First-principles data

Q: What does PBEsol+D3(BJ) give for Li3Cl2I (space group I4/mmm, #139)?
A: The bulk modulus is 32 GPa.

Q: What does PET-OMAD-S (machine-learned potential) give for ordered Al0.5Ga0.5Sb (space group P3m1, #156)?
A: The bulk modulus is 49 GPa.

Task: estimate the PET-OMat-S (machine-learned potential) result for MoGeSi (space group Pmn21, #31).
Answer: bulk modulus 165 GPa

Q: What does SevenNet-0 (machine-learned potential) give for Ca2Ir3O8 (space group R-3m)?
A: The bulk modulus is 102 GPa.

Q: What does PET-OMat-S (machine-learned potential) give for ordered PdSi0.25Ge0.75 (space group P21/m, #11)?
A: The bulk modulus is 127 GPa.

Q: What does LDA give for calcium tin lead oxide (Ca6SnPbO2) (space group Fm-3m, #225)?
A: The bulk modulus is 66 GPa.

Q: What does PET-OMAD-S (machine-learned potential) give for Al4As2S3 (space group P-6m2, #187)?
A: The bulk modulus is 78 GPa.

Task: estimate the SevenNet-l3i5 (machine-learned potential) result for tungsten molybdenum nitride (W2MoN3) (space group P-6m2, #187).
Answer: bulk modulus 377 GPa